At the r²SCAN+rVV10 level, C6H14MgN8O14 [P-1] shows a hole mass 2° off [110] of 4.6 mₑ and a hole mass 16° off [1−10] of 13 mₑ.
At the r²SCAN+rVV10 level, CdBaOSe [P6_3mc] shows an in-plane (ab) hole effective mass of 0.92 mₑ and a c-axis hole mass mh,c of 2.4 mₑ.
According to DFT (r2SCAN), Y(HCO2)3 [R3m] has an in-plane (ab) hole effective mass of 34 mₑ and a c-axis hole mass mh,c of 0.71 mₑ.
At the r²SCAN+rVV10 level, SrBa2Na4As4 [Immm] shows a hole mass along the b-axis of 0.31 mₑ, an a-axis hole effective mass of 0.71 mₑ and a c-axis hole mass mh,c of 2.1 mₑ.
According to DFT (r2SCAN), Ca2MgB2O6 [C2/m] has a hole mass along the b-axis of 1.1 mₑ, a mh* (4° from a) of 1.3 mₑ and a mh at 4° to the (001) plane normal of 24 mₑ.
According to r²SCAN+rVV10, astatine iodide (AtI) [Cmcm] has a c-axis hole mass mh,c of 0.19 mₑ, a hole mass along the b-axis of 0.49 mₑ and an a-axis hole effective mass of 7.8 mₑ.
According to DFT (r2SCAN), TbP5O14 [P2_1/c] has a hole mass along the b-axis of 19 mₑ and a valence-band hole effective mass at an angle of 4° to c of 22 mₑ.
At the r²SCAN+rVV10 level, MnPbBaSe3 [Cmcm] shows a c-axis hole mass mh,c of 0.33 mₑ, an a-axis hole effective mass of 1.3 mₑ and a hole mass along the b-axis of 1.7 mₑ.
According to r²SCAN+rVV10, CdCuRbSe2 [Cmme] has a hole mass along the b-axis of 0.83 mₑ, an a-axis hole effective mass of 1.6 mₑ and a c-axis hole mass mh,c of 2.0 mₑ.
According to r²SCAN+rVV10, BH3Se [Pmc2_1] has a c-axis hole mass mh,c of 0.97 mₑ, an a-axis hole effective mass of 1.9 mₑ and a hole mass along the b-axis of 5.1 mₑ.
At the DFT (r2SCAN) level, PdNa2Se2 [Cmc2_1] shows a c-axis hole mass mh,c of 1.2 mₑ, an a-axis hole effective mass of 1.7 mₑ and a hole mass along the b-axis of 1.9 mₑ.
According to r²SCAN+rVV10, AuGdBaSe3 [Cmcm] has an a-axis hole effective mass of 0.32 mₑ, a c-axis hole mass mh,c of 1.1 mₑ and a hole mass along the b-axis of 1.4 mₑ.
At the DFT (r2SCAN) level, Zn2RbCs3Ge2 [Pm] shows a mh* (13° from a) of 0.70 mₑ, a hole mass along the b-axis of 0.76 mₑ and a mh at 13° to the (001) plane normal of 3.5 mₑ.
At the r²SCAN+rVV10 level, Cs5ScO4 [Pmmn] shows an a-axis hole effective mass of 1.9 mₑ, a c-axis hole mass mh,c of 3.9 mₑ and a hole mass along the b-axis of 9.3 mₑ.
According to r²SCAN+rVV10, HfDy3Rb3S8 [R-3m] has an in-plane (ab) hole effective mass of 0.59 mₑ and a c-axis hole mass mh,c of 11 mₑ.
According to r²SCAN+U, NpUCl6 [R-3] has a c-axis hole mass mh,c of 37 mₑ.